First-principles data

planar-constrained hexagonal h-GaN with 16.7% of the cations replaced by La, on a wurtzite-phase (0001) template at +2% epitaxial strain, single quasirandom Ga40La8N48 supercell
functional: r2SCAN+rVV10
remark: not checked against measurements
a-axis lattice constant: 3.379 Å
c-axis lattice parameter: 5.207 Å

C at the Cu/TaN coincidence phase boundary, (111) plane of Cu against the Ta-terminated (0001) plane of WC-type TaN, one solute atom per 0.66 nm², with TaN strained -0.6% and -0.6% to fit a 4:3 surface-cell match at 30° rotation
functional: RPBE
remark: the same calculation in r2SCAN missed its lab check; an idealized interface, with no sites tried inside the TaN; the two sides sheared, so it depends on the coverage; the conductor would break within itself first
Rice-Wang change in work of separation per solute atom, solute on the Cu fracture surface (negative if embrittling): 1.83 eV

N vacancy near the interface of Si3N4 on the polar faces of Al0.25Ga0.75N, 4.0 Å into amorphous Si3N4 from interface 2 (N face, (000-1), of Al0.25Ga0.75N), site bonded to 3 Si
functional: HSE06
remark: one site in one model; a metastable level; not converged with the cell's size; this method missed its lab check
(+3/+2) charge transition level above the VBM of Al0.25Ga0.75N: 2.55 eV
(+3/+2) charge transition level below the CBM of Al0.25Ga0.75N: 1.17 eV
+3/+2 CTL referenced to the VBM of amorphous Si3N4: 1.90 eV
thermodynamic transition level (+3/+2), energy below the conduction band minimum of amorphous Si3N4: 2.55 eV

intermediate in the gas-phase ligand-exchange reaction NbBr5 + Al(CH3)2Cl → NbBr4Cl + Al(CH3)2Br, S = 0, new bonds formed and old bonds not yet broken
functional: ωB97X-D3(BJ)
niobium–bromine distance for the bond that the reaction cleaves: 2.69 Å
Mayer bond order of the reaction's scissile Nb–Br bond: 0.67
aluminum–chlorine distance for the bond that the reaction cleaves: 2.29 Å
Mayer bond order of the reaction's scissile Al–Cl bond: 0.59
r(Nb–Cl) for the bond made in the reaction: 2.56 Å
Mayer bond order (MBO) of the Nb–Cl bond created during the reaction: 0.63

an extra C atom in amorphous Ta4N5, in one cell, at the highest saddle of the easiest endless path, with nearby atoms N 1.50, Ta 2.02, Ta 2.06, Ta 2.37 Å away
functional: r²SCAN
remark: a learned potential made the glass
C net atomic charge (Bader partitioning): -0.85 e
partial atomic volume Ω_C (rough estimate): 5.6 Å3
largest displacement magnitude among host atoms (on N): 0.85 Å

transition state in the aqueous cleavage of the Ge-Ge bond of GeH2(GeH3)-GeH3 (a cluster model of germanium) by water (helped by HF), 3 further explicit waters, etchant at 1 mol/L, direct path with no adduct; at this point: Ge-O forms, Ge-Ge breaks and H transfer
functional: ωB97M-V/SMD//B3LYP-D4
Wiberg bond order (WBO) of the germanium–germanium bond to the leaving group: 0.08
intrinsic atomic orbital partial charge on the central germanium atom: 0.62 e
IAO partial charge of the leaving germanium atom: -0.27 e
WBI of the forming Ge–O bond: 0.54

gas-phase reaction Zr(N(CH3)2)4 + SiH(NH2)3 → ZrH(N(CH3)2)3 + Si(NH2)3(N(CH3)2), second reactant: a molecular model of a hydride on nitride; surface modeled: silicon nitride
functional: r2SCAN-D4//ωB97X-D3(BJ)
remark: not checked against measurements; the saddle lies below the separated products; another of the model's groups binds in the highest saddle, which may lie too low
singlet TS enthalpy relative to isolated reactants (T = 298 K): -33.6 kJ/mol

interstitial O at the coincidence interface of B20 CoSi(001) with Ta-terminated WC-type TaN(0001), most stable interstitial site, one solute atom per 1.54 nm², matched at 8:21 surface cells, rotated by 0°, TaN strained by -0.5% and -1.5%
functional: r²SCAN
remark: not checked against measurements; an idealized interface, with no sites tried inside the TaN; may not be fully relaxed; the host has moments that may be an artifact; the interface was relaxed in a higher electronic state
segregation energy referenced to an interstitial site in bulk CoSi (negative values favor segregation): -3.69 eV